gaseous HfF2(NH2), name: amidodifluorohafnium | ωB97M-V//ωB97X-D3(BJ) | Hf 5d character of the vertically ionized orbital: 52 % | Hf 6s character of the vertically ionized orbital: 42 % | fraction of the vertically ionized orbital outside the occupied free-atom shells: 6 % | r_rms of the orbital vacated on vertical ionisation: 1.7 Å
LaAuCd (P-62m), cell and coordinates from the r²SCAN meta-GGA | r2SCAN+SOC + Boltzmann transport with a constant mean free path (remark: the same calculation in r2SCAN missed its lab check) | Hall carrier concentration nH at 295 K (from the magnitude of the mean RH): 4.79 ×10²² cm⁻³ | μ_Hall/ℓ (T = 295 K, MFP ℓ in nm): 0.736 cm² V⁻¹ s⁻¹
wurtzite ZnO with Si on 2.08% of the cation sites and compensating vacancies on 2.08% of the cation sites, stress-free, one quasi-random Zn46SiO48 cell, single domain | r2SCAN+rVV10 | electronic (clamped-ion) part of the piezoelectric coefficient e33: -0.66 C/m² | ionic contribution to the piezoelectric coefficient e33: 1.96 C/m² | C33 at fixed internal atomic coordinates: 313 GPa
(22-41) twin boundary in TaN of WC structure type | DFT (r2SCAN) | largest interstitial void radius, measured to the nearest nucleus: 2.12 Å